Calculated properties

## lithium orthotantalate (Li$_{3}$TaO$_{4}$) (space group P2/c, #13), mobile holes (h⁺)
r2SCAN+SOC results
600 K Seebeck coefficient when doped to 1e+18 carriers per cubic centimeter: 815 μV K⁻¹
600 K Seebeck coefficient when doped to 1e+19 carriers per cubic centimeter: 616 μV K⁻¹
600 K Seebeck coefficient when doped to 1e+20 carriers per cubic centimeter: 419 μV K⁻¹
600 K Seebeck coefficient when doped to 1e+21 carriers per cubic centimeter: 227 μV K⁻¹

## BaAg2TiSe3S (space group P1), electrons
r2SCAN+SOC results
remark: The undoped crystal's own electrons and holes change the coefficient by 10 μV/K or more up to 10¹⁸ per cm³ at 600 K and up to 10¹⁹ at 900 K, and the second set's often at heavier doping and lower temperature too. Those values, of which some even have their sign reversed, hang on the gap, and on giving electrons and holes the same relaxation time. r2SCAN usually makes a gap too narrow. HSE06 gives these bands a gap of 1.33 eV
600 K Seebeck coefficient when doped to 1e+18 carriers per cubic centimeter: -656 μV K⁻¹
600 K Seebeck coefficient when doped to 1e+19 carriers per cubic centimeter: -490 μV K⁻¹
600 K Seebeck coefficient when doped to 1e+20 carriers per cubic centimeter: -296 μV K⁻¹
600 K Seebeck coefficient when doped to 1e+21 carriers per cubic centimeter: -133 μV K⁻¹

## MgAl$_{2}$Se$_{4}$ (space group R$\bar{3}$m, #166), mobile holes (h⁺)
HSE06+SOC results
600 K Seebeck coefficient when doped to 1e+18 carriers per cubic centimeter: 594 μV K⁻¹
600 K Seebeck coefficient when doped to 1e+19 carriers per cubic centimeter: 397 μV K⁻¹
600 K Seebeck coefficient when doped to 1e+20 carriers per cubic centimeter: 212 μV K⁻¹
600 K Seebeck coefficient when doped to 1e+21 carriers per cubic centimeter: 106 μV K⁻¹

## ZnIn$_{2}$SnAs$_{4}$ (space group I$\bar{4}$2m, #121), mobile holes (h⁺)
HSE06+SOC results
600 K Seebeck coefficient when doped to 1e+18 carriers per cubic centimeter: 528 μV K⁻¹
600 K Seebeck coefficient when doped to 1e+19 carriers per cubic centimeter: 348 μV K⁻¹
600 K Seebeck coefficient when doped to 1e+20 carriers per cubic centimeter: 176 μV K⁻¹
600 K Seebeck coefficient when doped to 1e+21 carriers per cubic centimeter: 72 μV K⁻¹

## AgBiCr$_{2}$O$_{8}$ (space group I$\bar{4}$, #82), conduction electrons
r2SCAN+SOC results
remark: The undoped crystal's own electrons and holes change the coefficient by 10 μV/K or more up to 10¹⁸ per cm³ at 900 K, and the second set's often at heavier doping and lower temperature too. Those values hang on the gap, and on giving electrons and holes the same relaxation time. r2SCAN usually makes a gap too narrow. HSE06 gives these bands a gap of 2.28 eV
600 K Seebeck coefficient when doped to 1e+18 carriers per cubic centimeter: -757 μV K⁻¹
600 K Seebeck coefficient when doped to 1e+19 carriers per cubic centimeter: -559 μV K⁻¹
600 K Seebeck coefficient when doped to 1e+20 carriers per cubic centimeter: -361 μV K⁻¹
600 K Seebeck coefficient when doped to 1e+21 carriers per cubic centimeter: -167 μV K⁻¹

## lithium perchlorate (LiClO$_{4}$) (space group Pnma, #62), conduction electrons
r2SCAN+SOC results
600 K Seebeck coefficient when doped to 1e+18 carriers per cubic centimeter: -567 μV K⁻¹
600 K Seebeck coefficient when doped to 1e+19 carriers per cubic centimeter: -370 μV K⁻¹
600 K Seebeck coefficient when doped to 1e+20 carriers per cubic centimeter: -184 μV K⁻¹
600 K Seebeck coefficient when doped to 1e+21 carriers per cubic centimeter: -62 μV K⁻¹

## t-selenium, conduction electrons
r2SCAN+SOC results
remark: The undoped crystal's own electrons and holes change the coefficient by 10 μV/K or more up to 10¹⁸ per cm³ at 900 K, and the second set's often at heavier doping and lower temperature too. Those values hang on the gap, and on giving electrons and holes the same relaxation time. r2SCAN usually makes a gap too narrow. HSE06 gives these bands a gap of 1.54 eV
600 K Seebeck coefficient when doped to 1e+18 carriers per cubic centimeter: -479 μV K⁻¹
600 K Seebeck coefficient when doped to 1e+19 carriers per cubic centimeter: -287 μV K⁻¹
600 K Seebeck coefficient when doped to 1e+20 carriers per cubic centimeter: -137 μV K⁻¹
600 K Seebeck coefficient when doped to 1e+21 carriers per cubic centimeter: -96 μV K⁻¹

## Cu$_{2}$MgSiSe$_{2}$S$_{2}$ (space group C2, #5), conduction electrons
HSE06+SOC results
600 K Seebeck coefficient when doped to 1e+18 carriers per cubic centimeter: -392 μV K⁻¹
600 K Seebeck coefficient when doped to 1e+19 carriers per cubic centimeter: -203 μV K⁻¹
600 K Seebeck coefficient when doped to 1e+20 carriers per cubic centimeter: -77 μV K⁻¹

## tetragonal Ca₄AsNSe (space group I4mm, #107), p-type carriers
HSE06+SOC results
600 K Seebeck coefficient when doped to 1e+18 carriers per cubic centimeter: 558 μV K⁻¹
600 K Seebeck coefficient when doped to 1e+19 carriers per cubic centimeter: 363 μV K⁻¹
600 K Seebeck coefficient when doped to 1e+20 carriers per cubic centimeter: 188 μV K⁻¹
600 K Seebeck coefficient when doped to 1e+21 carriers per cubic centimeter: 73 μV K⁻¹

## ordered In$_{0.5}$Al$_{0.5}$N (space group Pna2$_{1}$, #33), conduction electrons
r2SCAN+SOC results
600 K Seebeck coefficient when doped to 1e+18 carriers per cubic centimeter: -390 μV K⁻¹
600 K Seebeck coefficient when doped to 1e+19 carriers per cubic centimeter: -202 μV K⁻¹
600 K Seebeck coefficient when doped to 1e+20 carriers per cubic centimeter: -67 μV K⁻¹

## BaYCuTeSe2 (space group Cmcm), holes
r2SCAN+SOC results
remark: The undoped crystal's own electrons and holes change the coefficient by 10 μV/K or more up to 10¹⁸ per cm³ at 900 K, and the second set's often at heavier doping and lower temperature too. Those values hang on the gap, and on giving electrons and holes the same relaxation time. r2SCAN usually makes a gap too narrow. HSE06 gives these bands a gap of 1.32 eV
600 K Seebeck coefficient when doped to 1e+18 carriers per cubic centimeter: 549 μV K⁻¹
600 K Seebeck coefficient when doped to 1e+19 carriers per cubic centimeter: 353 μV K⁻¹
600 K Seebeck coefficient when doped to 1e+20 carriers per cubic centimeter: 176 μV K⁻¹
600 K Seebeck coefficient when doped to 1e+21 carriers per cubic centimeter: 60 μV K⁻¹

## defect chalcopyrite cadmium thioaluminate (space group I$\bar{4}$, #82), mobile holes (h⁺)
r2SCAN+SOC results
600 K Seebeck coefficient when doped to 1e+18 carriers per cubic centimeter: 827 μV K⁻¹
600 K Seebeck coefficient when doped to 1e+19 carriers per cubic centimeter: 629 μV K⁻¹
600 K Seebeck coefficient when doped to 1e+20 carriers per cubic centimeter: 431 μV K⁻¹
600 K Seebeck coefficient when doped to 1e+21 carriers per cubic centimeter: 233 μV K⁻¹